We ran r2SCAN meta-GGA on Ba2LaInO5 (space group Ima2, #46) and found that its density is 5.86 g/cm³, its energy above competing phases is 73 meV/atom and its cohesive energy is 5.48 eV/atom.
We ran DFT (PBE) on diamond cubic Si (space group Fd-3m) and found that its bulk modulus is 89 GPa. In experiments on it, the bulk modulus is 98 GPa (diamond).